ωB97M-V/SMD//B3LYP-D4 gives the second intermediate in the aqueous cleavage of the Sn-O bond of Sn(OH)3-OSn(OH)3 (a cluster model of SnO2) by F⁻ (6 further explicit waters, etchant at 1 mol/L, a path on which the metal first binds the new group; at this point: with the bond whole and a new group other than water on the metal) a Wiberg bond order between the central Sn and the leaving O of 0.23, a q_IAO(central Sn) of 1.97 e, a leaving O atom charge (IAO) of -0.71 e and a Wiberg bond index of the newly formed Sn–F bond of 0.46.
ωB97M-V/SMD//B3LYP-D4 gives the second transition state in the aqueous cleavage of the Sn-O bond of Sn(OH)3-OSi(OH)3 (a cluster model of a silicate of Sn) by HCl (3 further explicit waters, etchant at 1 mol/L, its parts already together, a path on which the metal first binds the new group; at this point: 2 H transfers) a Wiberg bond order between the central Sn and the leaving O of 0.37, a q_IAO(central Sn) of 1.83 e and a leaving O atom charge (IAO) of -0.95 e.
ωB97M-V/SMD//B3LYP-D4 gives the first transition state in the aqueous cleavage of the Sn-O bond of Sn(OH)3-OSn(OH)2CH3 (a cluster model of a tin-oxo resist) by HF (3 further explicit waters, etchant at 1 mol/L, a path on which the metal first binds the new group; at this point: Sn-F forms) a Wiberg bond order between the central Sn and the leaving O of 0.70, a q_IAO(central Sn) of 1.97 e, a leaving O atom charge (IAO) of -1.03 e and a WBI of the forming Sn–F bond of 0.07.
ωB97M-V/SMD//B3LYP-D4 predicts that the intermediate minimum along the reaction coordinate for Sn–O scission by HBr in the water-solvated SnO2 model cluster Sn(OH)3-OSn(OH)3 (3 further explicit waters, etchant at 1 mol/L, its parts already together, a path on which the metal first binds the new group; at this point: with the bond whole and a new group other than water on the metal) has a Wiberg bond order between the central Sn and the leaving O of 0.42, a q_IAO(central Sn) of 1.80 e, a leaving O atom charge (IAO) of -0.85 e and a Wiberg bond index of the newly formed Sn–Br bond of 0.69.
ωB97M-V/SMD//B3LYP-D4 gives the intermediate in the aqueous cleavage of the Sn-O bond of Sn(OH)3-OSn(OH)3 (a cluster model of SnO2) by HF with H3O⁺ (3 further explicit waters, etchant at 1 mol/L, its parts already together, a path on which the metal first binds the new group; at this point: with the bond whole and a new group other than water on the metal) a Wiberg bond order between the central Sn and the leaving O of 0.44, a q_IAO(central Sn) of 2.03 e, a leaving O atom charge (IAO) of -0.84 e and a Wiberg bond index of the newly formed Sn–F bond of 0.49.
ωB97M-V/SMD//B3LYP-D4 predicts that the third transition state in the aqueous cleavage of the Sn-O bond of Sn(OH)3-OGa(OH)2(H2O) (a cluster model of an oxide of In, Ga, Zn or Sn, such as IGZO or ITO) by HCl (3 further explicit waters, etchant at 1 mol/L, its parts already together, a path on which the metal first binds the new group; at this point: Sn-O breaks) has a Wiberg bond order between the central Sn and the leaving O of 0.04, a q_IAO(central Sn) of 1.84 e and a leaving O atom charge (IAO) of -0.88 e.
ωB97M-V/SMD//B3LYP-D4 gives the third transition state in the aqueous cleavage of the Sn-O bond of Sn(OH)3-OSn(OH)2CH3 (a cluster model of a tin-oxo resist) by H2O2 (keeping its O-O bond) (3 further explicit waters, etchant at 1 mol/L, a path on which the metal first binds the new group; at this point: Sn-O breaks) a Wiberg bond order between the central Sn and the leaving O of 0.04, a q_IAO(central Sn) of 1.92 e and a leaving O atom charge (IAO) of -0.87 e.
ωB97M-V/SMD//B3LYP-D4 predicts that the second transition state in the aqueous cleavage of the Sn-O bond of Sn(OH)3-OSn(OH)3 (a cluster model of SnO2) by H2O2 (keeping its O-O bond) (3 further explicit waters, etchant at 1 mol/L, a path on which the metal first binds the new group; at this point: H transfer) has a Wiberg bond order between the central Sn and the leaving O of 0.40, a q_IAO(central Sn) of 1.94 e and a leaving O atom charge (IAO) of -0.86 e.
ωB97M-V/SMD//B3LYP-D4 gives the second transition state in the aqueous cleavage of the Sn-O bond of Sn(OH)3-OSn(OH)3 (a cluster model of SnO2) by two HF (3 further explicit waters, etchant at 1 mol/L, its parts already together, a path on which the metal first binds the new group; at this point: Sn-F forms and H transfer) a Wiberg bond order between the central Sn and the leaving O of 0.40, a q_IAO(central Sn) of 2.03 e, a leaving O atom charge (IAO) of -0.85 e and a WBI of the forming Sn–F bond of 0.05.
ωB97M-V/SMD//B3LYP-D4 gives intermediate 1 in the scission of the Sn-O bond of SnO2 (cluster model Sn(OH)3-OSn(OH)3) by H3PO4 in an aqueous medium (3 further explicit waters, etchant at 1 mol/L, a path on which the metal first binds the new group; at this point: with the bond whole and a new group other than water on the metal) a Wiberg bond order between the central Sn and the leaving O of 0.36, a q_IAO(central Sn) of 1.97 e and a leaving O atom charge (IAO) of -0.84 e.
ωB97M-V/SMD//B3LYP-D4 predicts that the second transition state in the aqueous cleavage of the Sn-O bond of Sn(OH)3-OZn(OH)(H2O)2 (a cluster model of an oxide of In, Ga, Zn or Sn, such as IGZO or ITO) by H2O2 (keeping its O-O bond) (3 further explicit waters, etchant at 1 mol/L, a path on which the metal first binds the new group; at this point: 2 H transfers) has a Wiberg bond order between the central Sn and the leaving O of 0.28, a q_IAO(central Sn) of 1.92 e and a leaving O atom charge (IAO) of -0.84 e.
ωB97M-V/SMD//B3LYP-D4 gives the first transition state in the aqueous cleavage of the Sn-O bond of Sn(OH)3-OSn(OH)2CH3 (a cluster model of a tin-oxo resist) by HF2⁻ (3 further explicit waters, etchant at 1 mol/L, a path on which the metal first binds the new group; at this point: Sn-F forms and H transfer) a Wiberg bond order between the central Sn and the leaving O of 0.34, a q_IAO(central Sn) of 1.93 e, a leaving O atom charge (IAO) of -0.86 e and a WBI of the forming Sn–F bond of 0.06.
ωB97M-V/SMD//B3LYP-D4 gives the intermediate in the aqueous cleavage of the Sn-O bond of Sn(OH)3-OSn(OH)2CH3 (a cluster model of a tin-oxo resist) by HF2⁻ (3 further explicit waters, etchant at 1 mol/L, a path on which the metal first binds the new group; at this point: with the bond whole and a new group other than water on the metal) a Wiberg bond order between the central Sn and the leaving O of 0.34, a q_IAO(central Sn) of 1.98 e, a leaving O atom charge (IAO) of -0.85 e and a Wiberg bond index of the newly formed Sn–F bond of 0.45.
ωB97M-V/SMD//B3LYP-D4 gives the intermediate minimum along the reaction coordinate for Sn–O scission by HF in the water-solvated SnO2 model cluster Sn(OH)3-OSn(OH)3 (1 further explicit water, etchant at 1 mol/L, a path on which the metal first binds the new group; at this point: with the bond whole and a new group other than water on the metal) a Wiberg bond order between the central Sn and the leaving O of 0.40, a q_IAO(central Sn) of 2.05 e, a leaving O atom charge (IAO) of -0.86 e and a Wiberg bond index of the newly formed Sn–F bond of 0.48.
ωB97M-V/SMD//B3LYP-D4 gives the second transition state in the aqueous cleavage of the Sn-O bond of Sn(CH3)(OH)2-OSn(OH)2CH3 (a cluster model of a tin-oxo resist) by H2PO4⁻ (3 further explicit waters, etchant at 1 mol/L, a path on which the metal first binds the new group; at this point: H transfer) a Wiberg bond order between the central Sn and the leaving O of 0.53, a q_IAO(central Sn) of 1.84 e and a leaving O atom charge (IAO) of -0.92 e.
ωB97M-V/SMD//B3LYP-D4 gives the first intermediate in the aqueous cleavage of the Sn-O bond of Sn(CH3)(OH)2-OSn(OH)2CH3 (a cluster model of a tin-oxo resist) by HF2⁻ with NH4⁺ (3 further explicit waters, etchant at 1 mol/L, its parts already together, a path on which the metal first binds the new group; at this point: with the bond whole and a new group other than water on the metal) a Wiberg bond order between the central Sn and the leaving O of 0.65, a q_IAO(central Sn) of 1.87 e, a leaving O atom charge (IAO) of -1.00 e and a Wiberg bond index of the newly formed Sn–F bond of 0.42.